crystal & symmetry & theory & result \\
\hline
La6Bi5Sb & C2/m, #12 & r2SCAN+rVV10 & elastic constant (C11) 93.1 GPa; elastic constant (C12) 27.6 GPa; elastic constant (C13) 40.5 GPa; elastic constant (C22) 93.2 GPa; elastic constant (C23) 40.6 GPa; elastic constant (C33) 80.0 GPa \\
C22H36N2O8S2 & P-1, #2 & r2SCAN+rVV10 & mean Bader charge (C) 0.08 e; mean Bader charge (H) 0.12 e; mean Bader charge (O) -1.34 e; mean Bader charge (N) -1.17 e; mean Bader charge (S) 3.38 e \\
Ni3IrGa & P21/c, #14 & r²SCAN & plasma frequency 3.19 eV; rms Fermi velocity 2.43 ×10⁵ m/s; resistivity times mean free path 14.1 ×10⁻¹⁶ Ω m²; lowest plasma frequency 2.87 eV; highest plasma frequency 3.54 eV; resistivity times mean free path along best axis 12.4 ×10⁻¹⁶ Ω m² \\
Y5ZnTe4 & I4/m & r2SCAN+rVV10 & electrons per atom (filled shells, Te 5p) 4.5; band centre from the Fermi level (filled shells, Te 5p) -4.23 eV \\